Simulation summary

r2SCAN gives Na2CuAsSe4 [I-42m] a density of 3.921 g/cm³, a mean distance to the nearest neighbour of 2.490 Å, a lattice constant a of 5.599 Å, a lattice constant c of 13.52 Å and a mean distance from the Se site to its 2 nearest neighbours of 2.403 Å.